First-principles data

At the RPBE level, tantalum at the asymmetric Σ9 (111)/(-1-15)[1-10] tilt boundary in face-centered cubic copper (one segregated atom for every 1.00 nm² of boundary) (remark: the same calculation in r2SCAN missed its lab check) shows a segregation energy at the most stable site, relative to a substitutional site in bulk Cu (negative = favorable segregation) of -0.35 eV.